According to DFT-PBEsol, BaSrF2Cl2 (R-3m) (remark: doubtful) has a harmonic average of the effective mass of holes over crystal directions of 3.972 m_e.
According to PBE+D3(BJ), ordered Ga0.75Al0.25Te0.125Se0.875 (P3m1) (+0.5% (10-10) biaxial strain) has a harmonic average of the effective mass of holes over crystal directions of 0.273 m_e, a strain-induced change in total energy of 0.169 meV atom⁻¹ and an average in-plane stress (tensile positive) of 0.331 GPa.
At the PW91 level, CaTeO4 (P6_222) shows a harmonic average of the effective mass of holes over crystal directions of 3.759 m_e.
According to BLYP+D3, CsCuCl3 (C2221) (-0.5% biaxial strain in the (001) plane) (remark: doubtful: the gap is so narrow that the bands may be inverted) has a harmonic average of the effective mass of holes over crystal directions of 1.914 m_e.